Computed values

## La<sub>3</sub>AgSb<sub>2</sub>Te<sub>2</sub> in I2<sub>1</sub>2<sub>1</sub>2<sub>1</sub>
r2SCAN+rVV10 results
calculated density: 6.96 g cm⁻³
energy above the convex hull of competing phases: 79 meV per atom
cohesive energy (E<sub>coh</sub>): 4.68 eV atom⁻¹

## YZrN<sub>2</sub> in P4/nmm
DFT (r2SCAN) results
ΔE<sub>f</sub>: -1.93 eV atom⁻¹

## RhPtGe4 in P4/mmm, (100) surface
DFT (r2SCAN) results
workfunction: 4.67 eV

## Be<sub>4</sub>Nb<sub>4</sub>N<sub>7</sub> in P6<sub>3</sub>/m
DFT (r2SCAN) results
G: 203 GPa
modulus of elasticity in tension: 488 GPa

## MgUHf<sub>22</sub>O<sub>24</sub>N<sub>16</sub> in Pm
r2SCANh results
theoretical minimum direct band gap: 3.08 eV
calculated density: 8.95 g cm⁻³
energy above the convex hull of competing phases: 36 meV per atom

## Rb2HfTe3 in P21/c
r2SCAN+rVV10 results
ΔE<sub>f</sub>: -1.18 eV atom⁻¹

## Zn<sub>7</sub>In<sub>2</sub>Te<sub>9</sub> in R3m
DFT (r2SCAN) results
theoretical band gap E<sub>g</sub>: 0.00 eV

## BaMgZnSe<sub>3</sub> in Cmcm
hybrid DFT (HSE06) results
theoretical minimum direct band gap: 2.96 eV

## Na<sub>4</sub>CuCl<sub>5</sub> in P3m1
hybrid DFT (HSE06) results
theoretical band gap E<sub>g</sub>: 3.50 eV

## Pd8Ge in I4/mmm, (301) surface
the study of adsorption in BEEF-vdW (on RPBE's structures) results
standard deviation of the hydrogen adsorption energy over the BEEF-vdW ensemble: 0.09 eV
standard deviation of the sulfur adsorption energy over the BEEF-vdW ensemble: 0.22 eV
BEEF-vdW ensemble standard deviation of E<sub>ads</sub>(H) − E<sub>ads</sub>(S): 0.17 eV

## Mg<sub>2</sub>Sn<sub>3</sub>O<sub>8</sub> in P6<sub>3</sub>mc
hybrid DFT (HSE06) results
net magnetization: 0.00 μ_B/atom

## K<sub>2</sub>ZnO<sub>2</sub> in Ibam
hybrid DFT (HSE06) results
ΔE<sub>f</sub>: -1.32 eV atom⁻¹

## TaMo2B2 in P4/mbm
r2SCAN+rVV10 results
ΔE<sub>f</sub>: -0.51 eV atom⁻¹

## MgNiO<sub>2</sub> in P4/mmm
hybrid DFT (HSE06) results
maximum on-site magnetic moment: 1.69 μB
μ_0M_s: 0.00 T
ferromagnetic stabilization energy relative to the lowest competing magnetic order: -100 meV per magnetic atom

## Pr3CBr5 in C2/m
r2SCANh results
calculated density: 4.96 g cm⁻³
energy above the convex hull of competing phases: 17 meV per atom

## Be<sub>2</sub>Co<sub>4</sub>Al<sub>2</sub>O<sub>11</sub>(110) in C2/c, NSP calculation
DFT-PBEsol results
remark: may be polar
surface energy γ: 1.98 J/m2